First-principles data

LaSc2O4 (Cmcm), (130) surface by RPBE => H adsorption energy (RPBE) -0.76 eV
C12F10 (Fdd2) by r2SCAN+rVV10 => bulk modulus 14 GPa